Computed values

compound	space group	theory	net spin moment [μB per atom]
Cu2Ge3O8	C2/m	DFT-r2SCAN	0.0
Cs3TaCl7	P4/mbm	r2SCAN+rVV10	0.1
CeU3Pu2N6	C2/m	DFT-r2SCAN	0.4
Tl6ReCl12	R-3	r2SCAN+rVV10	0.1
HfTi2Fe4As4	Pm	DFT-r2SCAN	0.0
CuMn2SnCl8	P2/m	r2SCAN+U	0.8
Rb4PaNp3S8	R-3m	r2SCAN+rVV10	0.9
LiYCoF6	P42nm	r2SCAN+U	0.3
MnIn2AlSe6	C2/c	r2SCAN+rVV10	0.4
CsCeS2	R-3m	r2SCAN+rVV10	0.2
FeTe2	Pa-3	DFT-r2SCAN	0.0
YZr	Pmmn	DFT-r2SCAN	0.1